Simulation summary

Compound	Case	Method	Remark	a-axis lattice constant [angstrom]
rock salt-type ZnO:Na,Sc (4.17% Na, 4.17% Sc, relative to all cations)	fully relaxed Zn₄₄Na₂Sc₂O₄₈ supercell, one special quasi-random structure	r2SCAN	not checked against measurements	4.285